Computed values

- Mg3Tb (Fm-3m): v2-sregTM magnetic moment 1.5 μB/atom
- Ag2RaSiSe4 (I222): PET-MAD-S 1.6 (machine-learned potential) (remark: doubtful: it relaxed to a cell whose proportions differ from the given one's by over 8%) volume 28 Å³/atom
- WIr5Al4 (P4/mmm), (110) surface, 4.1 Å film: PBEsol density of states within about 0.2 eV of the Fermi level 0.818 states/eV per atom
- Ba2Sr2PbGeS8 (Pm): HSE06 reflectance at 589 nm 17.08 %, refractive index at 589 nm 2.409, extinction coefficient at 589 nm 0.000, refractive index at 193 nm 2.542, extinction coefficient at 193 nm 1.361
- Mg2K2Si2O7 (P-31m): MACE-MPA-0 (machine-learned potential) formation energy -2.7 eV/atom
- BaI4 (P-1), (100) surface, 23.0 Å film: HSE06 electron affinity 4.2 eV
- Sn3TiS6Te2 (P3m1), chlorine on the sulfur site (site 3 of 6), 1 out of 24: rVV10 substitution energy -0.4 eV
- UIrAl (P-62m), (10-10) surface, 17.7 Å film: PBEsol density of states within about 0.2 eV of the Fermi level 1.787 states/eV per atom, spin polarisation near the Fermi level 54.19 %, largest spin moment on one atom 1.923 μB
- CoPS (Pmn21), neutral S-on-P antisite, 24-atom cell, from the pure elements: PBEsol (remark: doubtful) formation energy 0.7 eV
- SnZr4Se10, freestanding sheet: HSE06 ionization potential 6.4 eV
- PtSnTi2Se8 (C2/m), freestanding sheet, layer number N = 1: rev-vdW-DF2 density of states within about 0.2 eV of the Fermi level 0.223 states/eV per atom
- CuAg (R-3m), (11-20)-oriented surface, film thickness 6.9 Å: PET-MAD-S 1.6 (machine-learned potential) surface energy 1.3 J/m2
- antimony monophosphide (R3m), freestanding sheet, 5-layer-thick film: r²SCAN+D3(BJ) (remark: doubtful) work function 3.8 eV
- 4H-stannic sulfide, copper on the tin site, 1 out of 8: MACE-MPA-0+D3(BJ) (machine-learned potential) substitution energy 2.7 eV
- ZnPdY (P31m), gold on the zinc site, 1 out of 9: TM density of states within about 0.4 eV of the Fermi level 0.654 states/eV per atom
- Cd4SeTe3 (Pm), neutral cadmium-on-tellurium antisite defect (site 4 of 6), 32-atom simulation cell: HSE06 theoretical widest gap near the Fermi level 0.473 eV, theoretical gap between filled and empty levels 0.473 eV
- MnHf3Sc3TeSe (P-6): HSE06 magnetic moment 0.3 μB/atom
- AlYSi (I4_1md), (110)-oriented surface, film thickness 4.3 Å: r2SCAN surface energy 1.2 J/m2
- MoW2Te6 (P3m1), neutral tellurium vacancy (site 1 of 6), 36-atom simulation cell: HSE06 theoretical widest gap near the Fermi level 0.588 eV, theoretical gap between filled and empty levels 0.588 eV
- RuTaP (Pnma), neutral phosphorus-on-ruthenium antisite defect, 24-atom supercell, elemental reference states: HSE06 (remark: doubtful: it includes the strain energy of another functional's geometry) formation energy 3.8 eV
- PtCa2P (Amm2): PBEsol formation energy -1.0 eV/atom
- GaZnTiZr (I-4m2), (100)-oriented surface, film thickness 4.1 Å: LDA density of states within about 0.2 eV of the Fermi level 1.910 states/eV per atom
- Ga2PBi (I-42d), (110) surface, 10.4 Å film: r2SCAN mean distance to the nearest neighbour 2.445 Å, distance between the film's outermost nuclei 9.013 Å, shortest distance between two atoms 2.312 Å
- Zn3Sr (R-3m), (11-20)-oriented surface, film thickness 8.6 Å: LDA work function 3.7 eV
- Ru5Mo3 (P-6m2): BEEF-vdW (remark: doubtful: it includes the strain energy of another functional's geometry) formation energy 0.1 eV/atom
- IrTiP (P31m), carbon on the phosphorus site (9-fold site), 1 out of 9: r2SCAN substitution energy 2.8 eV
- In5Te6 (C2/m), neutral Te vacancy (site 1 of 2), 33-atom cell: r2SCAN density of states within about 0.4 eV of the Fermi level 0.331 states/eV per atom
- Ti2CSi MAX phase, gallium on the silicon site, 5.56% Ga doping: r2SCAN density of states within about 0.4 eV of the Fermi level 0.360 states/eV per atom
- Au2SnF8 (P-1), freestanding sheet, 2-layer-thick film: OFR2 electron affinity 7.1 eV
- CrPd9Cu2 (P4/mmm), neutral Pd-on-Cr antisite, 48-atom cell: PBEsol (remark: not the ground state; doubtful) net spin moment of the cell 7.949 μB
- Mn2CaNAs (Cmcm), neutral manganese-on-arsenic antisite defect, 30-atom simulation cell: r2SCAN (remark: doubtful: the moment doesn't fit the electron count, so bands are partly filled on this k-mesh) theoretical gap between filled and empty levels 0.000 eV
- GaAlIr2O8 (Imm2): HSE06 density of states within about 0.4 eV of the Fermi level 0.165 states/eV per atom, energy of mixing from IrGaO4 and IrAlO4 in the I41md structure 2.300 meV/atom